First-principles data

Compound & Case & Functional & Remark & Log10 of the uptake rate on W(110) over that on SiO2 (150 °C) & Log10 of the uptake rate on W(110) over that on SiO2 (250 °C) & Log10 of the uptake rate on W(110) over that on SiO2 (350 °C) \\
\hline
bare W(110) versus amorphous SiO2 with 4.1 OH per nm² & initial uptake of (cyclopentadienyl)tris(dimethylamido)hafnium after the inhibitor butanoic acid (100 Pa; a layer with a one-molecule gap in each cell wherever it stays), precursor at 10 Pa & transition-state theory on rev-vdW-DF2//r2SCAN+rVV10 (no better than guessing on published processes) & this method missed its lab check on sticking probabilities; first steps on ideal surfaces, not a film's selectivity; one patch of a glass that a learned potential made; the slab has a lower form; this approach missed its lab check on selectivity; uptake on SiO2 is rough; uptake on W(110) is rough & -4.2 & -5.5 & -6.1 \\